At the DFT-HSE06 level, a defect pair of the copper interstitial and silicon-site zirconium (Cu_i–Zr_Si) in alpha-quartz O2Si (charge +2, spin 1/2, about C1 symmetry, nucleus: O with 2 Si at 1.62 to 1.65 Å, 2.62 Å from the atom with the most spin) shows an isotropic ¹⁷O hyperfine coupling a of -9.58 MHz, an axial ¹⁷O hyperfine coupling b (A∥ = a + 2b) of -2.45 MHz, a quadrupole coupling eQVzz/h of ¹⁷O of -4.96 MHz, a field-gradient asymmetry η of 0.70, a net spin on the atom (in its Voronoi cell) of 0.011 electrons and a net s spin on the atom (in its PAW sphere) of 0.001 electrons.
At the DD-PBE0 on HSE06 geometries level, a defect pair of hafnium-site yttrium and hafnium-site titanium (YHf–TiHf) in HfO4Zr in Pc, No. 7 (polar orthorhombic phase, Hf and Zr in alternate (001) planes, charge 0, spin 1/2, about C1 symmetry, nucleus: O with 1 Ti at 1.87 Å, 1 Zr at 2.25 Å and 1 Y at 2.55 Å, 2.26 Å from the atom with the most spin) (remark: a lower, rearranged state exists) shows an isotropic ¹⁷O hyperfine coupling a of -42.2 MHz, an axial ¹⁷O hyperfine coupling b (A∥ = a + 2b) of -58.4 MHz, a quadrupole coupling eQVzz/h of ¹⁷O of -5.46 MHz and a net spin on the atom (in its Voronoi cell) of 0.370 electrons.
At the r2SCAN on HSE06 geometries level, a defect pair of zirconium-site magnesium and oxygen-site chlorine (MgZr–ClO) in m-O2Zr (charge -2, spin 1/2, on the O site with 3 Zr at a mean 2.09 Å, about C1 symmetry, nucleus: O with 4 Zr at 2.12 to 2.29 Å, 2.12 Å from the atom with the most spin) (remark: in a test radical the isotropic part was over 25% off the all-electron value) shows an isotropic ¹⁷O hyperfine coupling a of -3.17 MHz and an axial ¹⁷O hyperfine coupling b (A∥ = a + 2b) of -6.12 MHz.
At the r2SCAN on HSE06 geometries level, hafnium-site titanium (TiHf) in ferroelectric orthorhombic HfO2 (charge +1, spin 1/2, about C1 symmetry, nucleus: O with 2 Hf at 2.13 to 2.26 Å, 1 Ti at 2.14 Å and 1 O at 2.29 Å, with the most spin) (remark: a lower, rearranged state exists; the electron may be partly the host's own; in a test radical the isotropic part was over 25% off the all-electron value) shows an isotropic ¹⁷O hyperfine coupling a of -82.9 MHz and an axial ¹⁷O hyperfine coupling b (A∥ = a + 2b) of -84.2 MHz.
According to DFT-HSE06, Cl on O's site next to N on O's site in α-Al2O3 in R-3c (charge +1, spin 1/2, about C1 symmetry, nucleus: O with 4 Al at 1.87 to 1.97 Å, 2.81 Å from the atom with the most spin) has an isotropic ¹⁷O hyperfine coupling a of -4.38 MHz, an axial ¹⁷O hyperfine coupling b (A∥ = a + 2b) of -2.70 MHz, a quadrupole coupling eQVzz/h of ¹⁷O of 2.43 MHz, a field-gradient asymmetry η of 0.62, a net spin on the atom (in its Voronoi cell) of 0.014 electrons and a net s spin on the atom (in its PAW sphere) of 0.001 electrons.
At the PBEsol on HSE06 geometries level, Be on Ga's site next to Fe on Ga's site in β-Ga2O3 in C2/m (charge -1, spin 5/2, on the Ga site with 4 O at a mean 1.84 Å and the Ga site with 6 O at a mean 2.00 Å, about C1 symmetry, nucleus: O with 2 Ga at 1.84 to 1.94 Å and 1 Fe at 1.94 Å, 1.94 Å from the atom with the most spin) shows an isotropic ¹⁷O hyperfine coupling a of -12.4 MHz, an axial ¹⁷O hyperfine coupling b (A∥ = a + 2b) of -2.20 MHz, a quadrupole coupling eQVzz/h of ¹⁷O of 3.75 MHz and a net spin on the atom (in its Voronoi cell) of 0.183 electrons.
According to DFT-HSE06, a defect pair of a magnesium monovacancy and oxygen-site nitrogen (VMg–NO) in MgO (charge -1, spin 1, about C2v symmetry, nucleus: O with 6 Mg at 2.09 to 2.11 Å, 3.01 Å from the atom with the most spin, mean of 2 alike) has an isotropic ¹⁷O hyperfine coupling a of 1.35 MHz, an axial ¹⁷O hyperfine coupling b (A∥ = a + 2b) of -0.14 MHz, a net spin on the atom (in its Voronoi cell) of -0.003 electrons and a net p spin on the atom (in its PAW sphere) of -0.002 electrons.
At the r2SCAN on HSE06 geometries level, Y on Ge's site next to a vacancy of O in alpha-quartz GeO2 in P3121 (charge 0, spin 1/2, about C1 symmetry, nucleus: O with 2 Ge at 1.76 to 1.78 Å, 2.57 Å from the atom with the most spin) (remark: this charge is never the stable one; in a test radical the isotropic part was over 25% off the all-electron value) shows an isotropic ¹⁷O hyperfine coupling a of -108 MHz and an axial ¹⁷O hyperfine coupling b (A∥ = a + 2b) of -10.8 MHz.
According to PBEsol on HSE06 geometries, B on Si's site next to a vacancy of O in HfSiO4 in I41/amd (charge 0, spin 1/2, about Cs symmetry, nucleus: O with 1 B at 1.39 Å and 2 Hf at 2.25 Å, 4.42 Å from the atom with the most spin) has an isotropic ¹⁷O hyperfine coupling a of -6.87 MHz, an axial ¹⁷O hyperfine coupling b (A∥ = a + 2b) of -3.29 MHz, a quadrupole coupling eQVzz/h of ¹⁷O of 4.97 MHz and a net spin on the atom (in its Voronoi cell) of 0.041 electrons.